First-principles data

Formula, Symmetry, Theory, Electron density-of-states effective mass [m_e], CB effective density of states at 300 K [cm⁻³], E_CB2 − E_CB1 [eV], Hole effective mass [m_e], "m*_DOS,h [m_e]", Valence band effective density of states N_v at 300 K [cm⁻³]
InRbCsBr3, Cmmm, r²SCAN+rVV10, 2.7, 1.1e+20, 1.68, 0.53, 2.3, 8.6e+19